Computed values

## bixbyite yttrium oxide, nearest-neighbor Si<sub>Y</sub>–V<sub>O</sub> pair, 0 charge state, spin-1/2, at the Y site with 6 O neighbors at an average distance of 2.28 Å, near-C1 symmetry
PBEsol on HSE06 geometries results
remark: this charge is never the stable one
net unpaired spin on all oxygen atoms combined: 0.29 electrons
net unpaired spin on all silicon atoms combined: 0.37 electrons
net unpaired spin on all yttrium atoms combined: 0.34 electrons